| compound | space group | system | theory | remark | result |
|---|---|---|---|---|---|
| (101) surface of α-cristobalite SiO2 with OCH3 at a coverage of 4.9 nm⁻² | - | C atom (in CH3; bonded to 3 H, and to C of the surface) of reacted AlMe2Cl (split into CH3AlCl (on O) and C2H6 (with CH3 from the slab, with no bond to the surface)), areal coverage of 0.61 per square nanometer | HSE06 ΔSCF on r²SCAN+rVV10 geometries | its lab check passed, but had no case like this; other products may be lower | C 1s binding energy (referenced to the vacuum level of the adsorbate-free surface, calibrated to one measured line) 289.00 eV |
| V_Ga + H near the Al2O3/GaN(0001) interface | - | Ga-face GaN(0001)/Al2O3, interface no. 1, 3.4 Å on the GaN side | r²SCAN | one site in one model; the defect moves or rebonds away from this site; this method missed its lab check | N–H bond length in charge state +3 1.039 angstrom; N-H stretch harmonic vibrational frequency in the +3 charge state 2959 cm⁻¹; anharmonically corrected N-H stretching frequency, q = +3 2558 cm⁻¹; harmonic N-D bond-stretching wavenumber, charge state q = +3 2162 cm⁻¹; anharmonic N-D stretch wavenumber at charge state +3 1958 cm⁻¹ |
| 4H-silicon carbide | - | Al_{C}, at a hexagonal (h) C lattice site, total spin moment 2 μB in the +1 charge state and 1 μB in the 0 charge state | HSE06 | the same atoms are lower as another defect; the spin is unsure; such values missed their lab check | ΔE_rel at q = +1, initial geometry q = 0 0.37 eV; Huang-Rhys parameter for charge state +1, from the relaxed geometry of charge state 0 5.8; ħΩ (charge +1, +1/0 configuration coordinate) 56 meV; ΔE_rel at q = 0, initial geometry q = +1 0.38 eV; Huang-Rhys parameter for charge state 0, from the relaxed geometry of charge state +1 5.7; ħΩ (charge 0, +1/0 configuration coordinate) 59 meV |
| Si3N4 on the polar faces of GaN | - | Si atom (bonded to 4 N at 1.70 to 1.78 Å; 3.4 Å from the defect's centre; 3.2 Å into the amorphous Si3N4 from the interface at the N face (000-1) of GaN) at an N vacancy (charge +1; 4.0 Å into the amorphous Si3N4 from the interface at the N face (000-1) of GaN) in a stack | HSE06 ΔSCF | atoms' shifts narrowly missed their lab check; one small model of the interface; the frozen core made Si's shifts 12% too large in test molecules | ΔE_B(Si 2p) relative to the same atom in the defect-free system 1.06 eV |
| CHC(O)CCHCO* dissociation to CHC(O)CCHC* + O* at the (100) surface of iridium | - | - | harmonic transition-state theory on r²SCAN+rVV10//rev-vdW-DF2 | the same calculation in rev-vdW-DF2 missed its lab check on barriers | decadic logarithm of the forward rate coefficient in s⁻¹ at 200 °C 1.0; decadic logarithm of the forward rate coefficient in s⁻¹ at 300 °C 3.0; decadic logarithm of the forward rate coefficient in s⁻¹ at 400 °C 4.3; lg(k_rev/s⁻¹) at 300 °C, site-normalised, unit coverages 3.3 |
| gaseous MeSO3H | - | name: methanesulfonic acid | binary-encounter-Bethe (BEB) theory on G0W0 levels//ωB97X-D3(BJ) | not checked against measurements | k_iz (Maxwellian, T_e = 2 eV) 8.2e-17 m³/s; k_iz (Maxwellian, T_e = 3 eV) 9.7e-16 m³/s; k_iz (Maxwellian, T_e = 5 eV) 8.5e-15 m³/s; k_iz (Maxwellian, T_e = 10 eV) 5.5e-14 m³/s |
| OH-terminated amorphous HfO2 (6.7 OH nm⁻²) | - | Cl atom (bonded to Al; accepting an H bond from O) of intact adsorbed AlMeCl2, areal coverage of 0.84 per square nanometer | r²SCAN+rVV10 | one small patch, and a learned potential made the glass; partly dissociated, with a bond stretched by over 18% | length of the Cl–Al bond 2.32 angstrom; r(H···A) as hydrogen-bond acceptor from O–H 2.20 angstrom; vertical distance above the highest heavy atom of the adsorbate-free surface 0.4 angstrom |
| tetragonal STO | - | Ru_{Ti}, charge 0, spin 1, about C1 symmetry, nucleus: Ru with 6 O at 1.90 to 2.01 Å, part of the defect and with the most spin | DD-PBE0 on HSE06 geometries | transition-metal guests' couplings missed their lab check; some of the distortion may be the host's own; the orbital term is left out, and may be large | isotropic hyperfine coupling constant a_iso for ruthenium-101 68.9 MHz; dipolar hyperfine coupling T of ruthenium-101 (A∥ = a_iso + 2T) -17.2 MHz |
| bare W(110) | - | C atom (in CH3; bonded to 3 H, and to 3 W of the surface) of the adsorbed product of the step AlMe2(OiPr) → AlMe(OiPr)* + Me*, coverage 0.88 per nm² | r²SCAN ΔSCF on r²SCAN+rVV10 geometries | not checked against measurements; the product may have lower forms | C 1s core-level shift vs. C bonded to 3 H and Al in gaseous AlMe2(OiPr) (adsorbate-free surface work function added) -0.18 eV; initial-state part of the C 1s shift (relative to C bonded to 3 H and Al in gaseous AlMe2(OiPr), after adding the adsorbate-free surface's work function) 3.05 eV; final-state (screening) part of the C 1s shift (relative to C bonded to 3 H and Al in gaseous AlMe2(OiPr), after adding the adsorbate-free surface's work function) -3.23 eV |
| tungsten substituting for gallium near the interface of amorphous Al2O3 on amorphous InGaZnO4 | - | at a depth of 2.6 Å in amorphous InGaZnO4 from interface 2 | TASK | one site in one model; shallow levels aren't counted; includes a wider rearrangement of the stack | stable charge state across the a-InGaZnO4 band gap 3 e |
| O vacancy near the interface between amorphous Al2O3 and monolayer WSe2, Al2O3 on top | - | d = 4.9 Å from interface 2 into a-Al2O3, local coordination 3 × Al | HISS | one site in one model; not converged with the cell's size; a lower structure may be missing; the same calculation in HSE06 missed its lab check | effective correlation energy U (negative for negative-U behavior), charge state +1 -1.41 eV |
| gas-phase reaction Ru(cyclo[CHCHCHCHN])(EtCp) + Si(NH2)4 → Ru(cyclo[CHCHCHCHN])(NHSi(NH2)3) + EtCpH | - | second reactant: a molecular model of an amino group; surface modeled: silicon nitride; EtCpH: 1-ethylcyclopentadiene | ωB97M-V//ωB97X-D3(BJ) | not checked against measurements; the new group bends back onto the metal, which a surface may not allow | enthalpy change from reactants to products at 298 K 200.4 kJ/mol; ΔG of reaction at 100 °C and 1 bar 190.1 kJ/mol; ΔG of reaction at 200 °C and 1 bar 188.0 kJ/mol; ΔG of reaction at 300 °C and 1 bar 186.1 kJ/mol; ΔG of reaction at 400 °C and 1 bar 184.3 kJ/mol |
| the aqueous cleavage of the Ge-Si bond of Ge(OH)-Si at a corner of a ten-atom cage cut from silicon and capped with H, as on a (111) face, with Si elsewhere (a cluster model of SiGe) by water | - | 3 further explicit waters, in pure water, direct path with no adduct | PBE0-D3(BJ)/SMD//B3LYP-D4 | this method missed its lab check | Gibbs free energy of the reactant complex relative to the separated reactants at 25 °C 8.6 kJ/mol; ΔG_TS vs. isolated reactants (Ge–O formation + Ge–Si scission + H transfer, T = 25 °C) 147.1 kJ/mol; G_rel of the product complex (25 °C, reference: infinitely separated reactants) 32.9 kJ/mol |
| amorphous In-Ga-O with In:Ga = 2:1 | - | O atom (bonded to 2 In and 2 Ga; 3.78 Å from the defect) at an O vacancy holding two H (charge 0; as two H on metals; the missing O was bonded to 4 In; nearest metals In at 2.2 Å, In at 2.2 Å, In at 2.3 Å, In at 2.4 Å and Ga at 3.7 Å) | r²SCAN | such values missed their lab check; a learned potential made the glass | ¹⁷O quadrupole coupling C_Q (eQV_zz/h) 3.52 MHz; η_Q 0.56 |
| amorphous In-Ga-Zn oxide (In:Ga:Zn = 5:1:3) | - | Zn atom (bonded to 4 O; 3.11 Å from the defect) at interstitial H (charge -1; as a hydroxyl; nearest metals Zn at 2.5 Å, Zn at 2.8 Å, In at 2.8 Å, In at 2.8 Å and Zn at 2.8 Å) | HSE06 on r²SCAN geometries | such values missed their lab check; a learned potential made the glass; it may ionize in a larger cell; metals trap two of the electrons, and in HSE06 such forms are almost never as stable as charge +1; includes a lasting rearrangement of the glass; the sign means little, as η is near 1 | ⁶⁷Zn C_Q -18.4 MHz |
| SiHCl3* → SiCl3* + H* on Ta-precovered, Si-terminated TaSi2(10-12) (17.7 Ta/nm²) | - | A = 1.53 nm² | rev-vdW-DF2 | this method missed its lab check on clean surfaces' barriers; the layer has a lower arrangement that the search missed; the surface itself rearranges; the path may rise further; only an estimate, as no saddle converged | transition-state energy relative to the gas-phase reactant -0.65 eV |
| β-Si3N4(0001) (6.0 NH2/nm², 6.0 NH/nm²) | - | C atom (in C4H12N2Sb; bonded to 3 H and N; one of 4 alike) of the adsorbed product of the step N-H* + Sb(NMe2)3 → N-Sb(NMe2)2* + HNMe2, areal coverage of 0.67 per square nanometer | r²SCAN ΔSCF on r²SCAN+rVV10 geometries | its lab check passed, but had no case like this; the product may have lower forms; less sure, as electrons probably drifted into a level that the hole pulls down | C 1s binding energy (referenced to the vacuum level of the adsorbate-free surface, calibrated to one measured line) 289.73 eV |
| SiH3N(CH3)2* → N(CH3)2* + SiH3* on Cl-precovered, Si-terminated CoSi2(111) (9.0 Cl/nm²) | - | A = 1.12 nm² | harmonic transition-state theory on RPBE//rev-vdW-DF2 | the surface itself rearranges; the layer rearranges into a higher form than its reference, and a lower one may exist; may include a further rebuilding of the surface; a lower path may have been missed; no saddle, and the path may rise further; may be too fast, as any rise to the separated fragments isn't counted | log10(reaction probability per collision from the gas) at 300 °C, site blocking by the layer ignored -30.5 |
| 2H-MoSe2 (P63/mmc) with I on 6.25% of the Se sites (2.0×10²¹ cm⁻³) | - | bulk layered crystal, periodic array of neutral dopants, at the undoped r2SCAN+rVV10 lattice, no spin-orbit coupling | r²SCAN on r²SCAN+rVV10 geometries | the same calculation in HSE06 missed its lab check | m*_opt (undoped host, rigid bands, same electron concentration) 0.781 mₑ; unscreened ħω_p (undoped host, rigid bands, same electron concentration) 1.89 eV |
| AlAs:Se (F-43m, N_Se = 6.8×10²⁰ cm⁻³, 3.12% of As sites) | - | periodic neutral impurities, r2SCAN lattice of the undoped host, spin-orbit coupling neglected | HSE06 on r²SCAN geometries | this method missed its lab check | m*_opt (undoped host, rigid bands, same electron concentration) 0.398 mₑ; unscreened ħω_p (undoped host, rigid bands, same electron concentration) 1.54 eV |
| otherwise bare GaSb(110) | - | reaction H2(g) + Cl* → H* + HCl(g) (exchange with a surface group; the molecule's H atom bonds to the surface group's Cl atom, and the rest of the molecule stays on the surface) at a surface Ga atom, neighbouring Sb capped by H, 1.58 nm² simulation cell | transition-state theory on HSE06-D3(BJ)//r²SCAN+rVV10 | not checked against measurements; the products lie above the transition state | log₁₀ of the rate of crossing the barrier from the gas, per free site, in s⁻¹, at p = 1 Torr and T = 400 °C -2.7; log₁₀ of the rate of crossing the barrier from the gas, per free site, in s⁻¹, at p = 1 Torr and T = 550 °C -1.6; log₁₀ of the rate of crossing the barrier from the gas, per free site, in s⁻¹, at p = 1 Torr and T = 700 °C -0.8 |
| the aqueous equilibrium [Mn(C5H7O2)(H2O)4]⁺ ⇌ [Mn(C5H7O2)(OH)(H2O)3] + H⁺ | - | ligand, in any protonation state: acetylacetonate | ωB97M-V/SMD//B3LYP-D4 with 12 explicit outer waters | this method missed its lab check; the method's mean absolute error on like measurements is 1.6 log units | acidity constant pK_a at 25 °C 9.8; Δ_rG⦵(25 °C) 55.9 kJ/mol |
| N2H4* on dmpd-precovered Ru(0001) (1.3 dmpd/nm²) | - | 1.59 nm² cell, dmpd: 2,4-dimethylpentadienyl | rev-vdW-DF2 | this method missed its lab check on clean surfaces; the clean surface's cell may differ in width | E_ads − E_ads(clean surface), positive if weaker 0.33 eV |
| dissociation of adsorbed CH3CH2OH into adsorbed CH3CHOH and H on Mo(110) with 1.7 preadsorbed ethylbenzene molecules per nm² | - | 1.75 nm² cell, PhEt: ethylbenzene | harmonic transition-state theory on RPBE//rev-vdW-DF2 | the search may have missed a lower arrangement of the layer; any barrier to entering the layer is left out | log10(reaction probability per collision from the gas) at 300 °C, site blocking by the layer ignored -14.6 |
| ordered Hf0.5Zr0.5O2 | Pc | Ta_{Hf}-Sr_{Hf} associate, polar orthorhombic phase, alternating Hf/Zr (001) layers, charge state 0, S = 1/2, approximately C1 symmetry | HSE06 | this charge is never the stable one | summed spin population Σρ(Hf) -0.02 electrons; summed spin population Σρ(O) 1.00 electrons; summed spin population Σρ(Sr) 0.02 electrons; summed spin population Σρ(Ta) 0.00 electrons; summed spin population Σρ(Zr) -0.01 electrons |
| second intermediate state on the reaction path for In–As bond rupture by HF in water-solvated In(OH)2(H2O)-AsH2 (cluster model for InAs) | - | 6 further explicit waters, etchant at 1 mol/L, a path on which the metal first binds the new group; at this point: with the bond whole and a new group other than water on the metal | ωB97M-V/SMD//B3LYP-D4 | - | Wiberg bond index of the In–As bond to the leaving group 0.48; IAO-derived charge of the indium center 1.46 e; q_IAO(leaving As) 0.29 e; WBI of the newly formed In–F bond 0.38 |
| monolayer In2SSe2 in the α-In2Se3 structure with atomic sequence Se–In–S–In–Se from bottom to top | - | relaxed from a polar starting structure with the fourfold-coordinated metal at the bottom and the sixfold-coordinated one on top | r²SCAN | not checked against measurements | a-axis lattice constant 4.011 angstrom; thickness from atomic positions (z_max − z_min) 6.55 angstrom; Δz of the middle anion above the metals' average 0.399 angstrom; perpendicular 2D polarization P_⊥ (positive from bottom to top) -13.10 pC/m; electric potential of the vacuum above relative to the vacuum below -1.479 V |
| one Os atom adsorbed on bare β-Mo2N-type tetragonal W2N(001) | - | - | transition-state theory on r²SCAN+rVV10 with rev-vdW-DF2's prefactor | this method missed its lab check on barriers; the adatom is metastable, as it's lower once it enters or rearranges the surface; the slab's magnetism may be an artefact; the surface is metastable, as it has a lower form | rate constant k_hop(25 °C) per path, easiest direction 7.8e-13 s⁻¹; rate constant k_hop(100 °C) per path, easiest direction 5.6e-08 s⁻¹; rate constant k_hop(250 °C) per path, easiest direction 0.019 s⁻¹; rate constant k_hop(400 °C) per path, easiest direction 23 s⁻¹ |
| the aqueous cleavage of the Si-O bond of Si(OH)2F-OSiH3 (a cluster model of SiO2) by H3PO4 | - | 1 further explicit water, etchant at 1 mol/L, associative path | ωB97M-V/C-PCM//B3LYP-D4 | this method missed its lab check | Gibbs free energy of the reactant complex relative to the separated reactants at 25 °C 13.3 kJ/mol; first transition-state free energy referenced to the reactants at infinite separation (silicon–oxygen bond formation, 25 °C) 26.3 kJ/mol; G(first intermediate, adduct) − G(separated reactants) at 25 °C 19.2 kJ/mol; TS2 free energy referenced to the free reactants (H-transfer step, T = 25 °C) 60.8 kJ/mol; relative Gibbs energy of the adduct INT2 (25 °C, separated reactants as zero) 50.2 kJ/mol; G_rel of the product complex (25 °C, reference: infinitely separated reactants) 39.7 kJ/mol |
| amorphous Ga-Zn-O with Ga:Zn = 1:1 | - | O atom (bonded to 4 Zn; 2.71 Å from the defect) at interstitial H (charge -1; as H on metal; nearest metals Zn at 1.7 Å, Ga at 1.8 Å, Zn at 3.1 Å, Zn at 3.2 Å and Ga at 3.2 Å) | HSE06 on r²SCAN geometries | such values missed their lab check; a learned potential made the glass; usually not the lowest form at this charge | ¹⁷O quadrupole coupling C_Q (eQV_zz/h) 0.63 MHz |
| rutile GeO2 (P42/mnm) with Mo on 6.25% of the Ge sites (2.2×10²¹ cm⁻³) | - | periodic array of neutral dopants, at the undoped r2SCAN lattice, no spin-orbit coupling | r²SCAN | not checked against measurements | band center of the lowest minority-spin Mo d-derived CB state above the valence-band maximum 3.62 eV; lower band edge of the lowest minority-channel Mo d resonance in the conduction band with respect to the VBM 3.43 eV; maximum energy of the lowest minority-spin Mo d-like conduction-band resonance above E_VBM 3.75 eV; occupation of the lowest minority-spin Mo d level in the conduction band 0.0 %; PDOS weight on Mo of the lowest minority-spin Mo-d conduction-band level 78 % |
| reaction AlH3(N(CH3)3)* → AlH3* + N(CH3)3* on Al/Rh-terminated RhAl(110) precovered with 15.8 Al per nm² | - | A = 1.01 nm² | rev-vdW-DF2 | the barrier may be too high, as the path starts above the reactants' lowest state; the surface itself rearranges | d_TS(Al-N), breaking bond 3.40 angstrom; modulus of the imaginary harmonic frequency of the transition structure on a rigid slab 33 cm⁻¹; zero-point vibrational energy correction to the forward reaction barrier -0.06 eV |